crystal	space group	system	method	remark	result
an isolated pair of neutral As and Cs atoms	-	lowest electronic state found, classical scattering by the repulsive part of the potential, by centre-of-mass energy	scalar-relativistic LDA	not checked against measurements	elastic momentum-transfer cross section Q_m at 100 eV 5.20 Å²; elastic momentum-transfer cross section Q_m at 300 eV 3.19 Å²; elastic momentum-transfer cross section Q_m at 1000 eV 1.75 Å²; elastic momentum-transfer cross section Q_m at 3000 eV 0.914 Å²
GaN:Mg,O (layered hexagonal, planarity enforced, Mg = 2.08% of cations, O = 2.08% of anions)	-	stress-free, one quasi-random Ga47MgN47O cell	LDA	not checked against measurements	lattice parameter a 3.282 Å; cell length c 4.664 Å
a-InGaZnO (In:Ga:Zn = 1:3:2)	-	Zn atom (bonded to 4 O; 2.23 Å from the defect) at interstitial H (charge -1; as a hydroxyl; nearest metals Zn at 2.2 Å, Ga at 2.5 Å, Ga at 2.7 Å, In at 2.8 Å and Ga at 3.0 Å)	r2SCAN	not checked against measurements; a learned potential made the glass; it may ionize in a larger cell; metals trap two of the electrons, and in HSE06 such forms are almost never as stable as charge +1; includes a lasting rearrangement of the glass; without the cell's charged background, about 0.2 eV higher per unit of positive charge; with the core hole its sign may differ	Zn 1s binding energy shift without final-state effects, relative to the Zn average in the defect-free film 0.06 eV; initial-state chemical shift of the Zn 1s XPS binding energy from the same atom's defect-free value 0.33 eV
gas-phase ion-pair formation e⁻ + ZrCpCl → ZrCl⁺ + Cp⁻ + e⁻	-	-	ωB97M-V//ωB97X-D3(BJ)	not checked against measurements	thermodynamic energy threshold E_thr at 0 K 9.72 eV
GeO2 film on the Ge(001) substrate in model 2	-	Ge atom (bonded to 1 O at 1.83 Å and 3 Ge at 2.46 to 2.64 Å; 2.6 Å from the defect's centre; 0.5 Å into the Ge from the interface) at a Ge dangling bond (backed by two O and one Ge) (charge -1; 1.5 Å into the amorphous GeO2 from the interface) in a stack	HSE06 ΔSCF	atoms' shifts narrowly missed their lab check; one small model of the interface	Ge 2p chemical shift relative to the same atom in the absence of the defect -0.95 eV
amorphous InGaZnO4	-	O atom (bonded to 1 In, 1 Ga and 1 Zn; 2.87 Å from the defect) at interstitial H (charge +1; as a hydroxyl; nearest metals In at 2.4 Å, Zn at 2.5 Å, Zn at 2.6 Å, In at 2.6 Å and Ga at 2.7 Å)	r2SCAN	such values missed their lab check; a learned potential made the glass	¹⁷O quadrupolar coupling constant C_Q 5.37 MHz; electric field gradient asymmetry parameter 0.11
cyclic C(CH(CH3)2)CHCC(CH3)(O)CHCH adsorbed on Ru(10-15)	-	-	rev-vdW-DF2	this method missed its lab check	formation energy w.r.t. CH4(g) + H2O(g) + H2(g) 6.80 eV
lone yttrium adatom on suspended monolayer graphene with a carbon monovacancy	-	-	HSE06+rVV10 on r²SCAN+rVV10 geometries	not checked against measurements	energy barrier for passing through the monolayer from the landing site 5.61 eV
gas-phase dissociative ionization e⁻ + Al(NMe2)2 → Al(NMe2) + NMe2⁺ + 2 e⁻	-	-	PBE0-D3(BJ)//ωB97X-D3(BJ)	not checked against measurements; a ground state's spin is unsure; the ion is taken intact, though it has a lower isomer	thermodynamic energy threshold E_thr at 0 K 10.66 eV
WSi2	I4/mmm	Sn migration by the vacancy mechanism, on Si's site, paired with a vacancy of Si, rich limits set by the pure elements or spontaneous vacancies, ignoring other compounds	r2SCAN	this method missed its lab check; may not be converged with the cell's size; diffusion in real samples may be far faster	E_a for diffusion, equilibrium c_v, W-rich 1.92 eV; E_a for diffusion, equilibrium c_v, Si-rich 2.39 eV
self-trapped-hole peroxide state (q = +2) in a-In-Ga-Zn-O with In:Ga:Zn = 2:1:3	-	on atoms within a few Å of an O site at the top of the valence band, originally bonded to Zn at 2.00 Å, Zn at 2.00 Å, Zn at 2.05 Å, In at 2.14 Å	HISS	a learned potential made the glass; not checked against measurements, and a related check on crystals missed; one site in one model	(+2/0) transition level below the conduction band 1.92 eV; (+2/0) transition level above the valence band 1.23 eV
CaPt2Ge2	P4/nmm	r2SCAN structure	r2SCAN	-	ρ₀λ product along a (constant mean free path approximation) 9.54 ×10⁻¹⁶ Ω m²; ρλ along the c axis at constant λ 85.8 ×10⁻¹⁶ Ω m²; resistivity-mean free path product ρλ in the constant-λ approximation (from the orientationally averaged conductivity) 13.6 ×10⁻¹⁶ Ω m²
P-4m2 Si3Ge with 2.5×10²⁰ C atoms/cm³ occupying 2.08% of the Ge positions	-	ordered alloy, periodic array of neutral dopants, at the undoped r2SCAN lattice, no spin-orbit coupling	r2SCAN	not checked against measurements	zone-folding-corrected conduction-band group velocity relative to the undoped band's, at the Fermi level that one electron per dopant would give 0.99; spectral weight of the unfolded conduction band at the hypothetical E_F for n = N_dopant 98 %; C character of the conduction band at the Fermi level corresponding to one electron per dopant 0.8 %; replaced-atom character of the undoped conduction band at the energy corresponding to a filling of one electron per dopant 0.9 %
(0001)-oriented α-Al2O3 with a hydroxylated surface (15.3 bridging OH sites/nm²)	-	band of the symmetric Mo-F stretch of F bonded to Mo (mixed with the Al-O stretch of OH bonded to two Al; bend of OH bonded to two Al; one mode per cell) at the reacting site after the step O-H* + MoF6 → O-MoF5* + HF, 1.4 nm² cell	r²SCAN+rVV10	the product may have lower forms	average bond length for the stretching mode 1.865 Å; Cartesian force constant of the bonded pair projected onto the bond axis 21.5 eV/Å²; share of the assigned vibration in the band 27 %
atomic Br on hydroxylated m-ZrO2(-111) (4.5 bridging OH/nm²)	-	coverage 0.75 per nm²	r²SCAN+rVV10	-	Bader net charge on the adsorbed molecule or its fragments -0.37 e; vacuum-level change caused by the adsorbate 0.28 eV; unsigned net spin moment of the adsorbate by Hirshfeld population analysis 0.47 μ_B
gas-phase dissociative electron attachment e⁻ + HfCl3(Me-amd) → HfCl3⁻ + Me-amd	-	Me-amd: N,N'-dimethylacetamidinato	B2GP-PLYP-D3(BJ)//ωB97X-D3(BJ)	not checked against measurements	thermodynamic energy threshold E_thr at 0 K 4.11 eV
Os (osmium)	P63/mmc	unsupported (0001) film with a thickness of 2.38 nm, made, 11 atomic layers, 300 K, current along [11-20]	PBEsol on rescaled r²SCAN geometries	not checked against measurements	G_ball/W 39.2 G₀/nm; area-normalized ballistic conductance 1.28 ×10¹⁵ S/m²; ballistic conductance per unit area normalised by its bulk value 1.08; (σ/τ)/(σ/τ)_bulk at equal constant τ 0.988
CH3CH2CH2CH2* → CH3CH2CH2CH* + H* on Ni(111)	-	-	optB88-vdW//rev-vdW-DF2	the same calculation in rev-vdW-DF2 missed its lab check	energy barrier for the surface reaction from the adsorbed initial state 0.46 eV
Hacac/Mo(110) adsorption system	-	Hacac: acetylacetone (enol)	r²SCAN+rVV10//rev-vdW-DF2	the same calculation in rev-vdW-DF2 missed its lab check on binding energies	harmonic Gibbs free energy of adsorption at 10 Pa and 200 °C -1.46 eV; harmonic Gibbs free energy of adsorption at 10 Pa and 300 °C -1.13 eV; harmonic Gibbs free energy of adsorption at 10 Pa and 400 °C -0.82 eV
the reaction TiCpCl* → TiCl* + (Cp)* on Si-terminated C54-TiSi2(111)	-	-	harmonic transition-state theory on r²SCAN+rVV10//rev-vdW-DF2	the same calculation in rev-vdW-DF2 missed its lab check on barriers; the saddle is mainly another motion than the bond's breaking	200 °C forward rate constant, log10(k/s⁻¹) -1.1; 300 °C forward rate constant, log10(k/s⁻¹) 1.5; 400 °C forward rate constant, log10(k/s⁻¹) 3.3
gas-phase dissociative electron attachment e⁻ + Mo(MeCp)(CO)(NO) → Mo(MeCp)(CO) + NO⁻	-	-	B2GP-PLYP-D3(BJ)//ωB97X-D3(BJ)	not checked against measurements; a ground state's spin is unsure; spin-contaminated	thermodynamic energy threshold E_thr at 0 K 3.87 eV
aqueous cleavage of the Si-O bond of SiF2-O in the ring SiF2O(SiH2O)2 (a cluster model of strained SiO2) by water (helped by H3PO4)	-	3 further explicit waters, etchant at 1 mol/L, associative path	B3LYP-D4/C-PCM	this method missed its lab check	ΔG at 25 °C from the lower to the upper of the two points defining the ωB97M-V barrier 50.1 kJ/mol
88° asymmetrical (-3 -4 1)/(1 2 -1) grain boundary of TiSi (FeB structure)	-	-	PBEsol	not checked against measurements	E_GB 1.32 J m⁻²
Si(110) surface with its remaining dangling bonds terminated by H	-	reaction AsH2C(CH3)3(g) → AsHC(CH3)3* + H* (dissociative adsorption) at two top atoms that surface each other across a trough (bare Si and bare Si), 1.25 nm² cell	r²SCAN+rVV10	not checked against measurements; that state lies past the path's highest saddle	adsorption energy before reaction (negative if bound) -1.12 eV